First-principles data

O_C in a stack of (001)-oriented m-HfO2 between (001)-oriented TaC electrodes, 4.4 Å inside the electrode from interface 1, at a site bonded to 6 Ta, 7.5×10¹³ per cm² by r²SCAN (remark: one site in one model) → length of the O atom's shortest bond, to Ta 2.31 Å, Bader charge of the O atom -1.45 e
O_N substitution in the TaN(001)/amorphous HfO2/TaN(001) sandwich, 4.5 Å inside the electrode from interface 1, at a site bonded to 6 Ta, 8.0×10¹³ per cm² by r²SCAN (remark: one site in one model) → length of the O atom's shortest bond, to Ta 2.27 Å, Bader charge of the O atom -1.45 e